r2SCAN+rVV10 predicts that Tl2HgBr8 (space group #12) has a formation energy of -0.55 eV per atom. r2SCAN predicts that AgSn11O24 (space group #10) has a formation energy of -1.67 eV per atom.